Calculated properties

We ran HSE06 on the (110) surface of Nb8Ni (space group I4/mmm) (20.3 Å film) and found that its workfunction is 4.69 eV.